First-principles data

Crystal, Space group, Case, Method, Result
SrMgB2O5, "P21/c, No. 14", evaluated at temperature T = 300 K, r2SCAN meta-GGA, lattice thermal conductivity κ_L of an individual 100 nm crystallite along the a axis 1.4 W/m-K; phonon thermal conductivity in the b direction inside one 100 nm grain 2.2 W/m-K; κ_L ∥ c (within one 100 nm grain) 2.0 W/m-K
DyRhIn5, "P4/mmm, No. 123", -, r2SCAN meta-GGA, ω_p (E ∥ a) 5.3 eV; ω_p (E ∥ c) 4.2 eV